Calculated properties

| Formula | Case | Theory | Remark | Reaction energy for separately adsorbed reactants and products [eV] |
|---|---|---|---|---|
| reaction Al(acac)* → Al* + acac* on Al-terminated RuAl(100) | acac: acetylacetonate | RPBE//rev-vdW-DF2 | this method puts whole depositions too far uphill | 0.63 |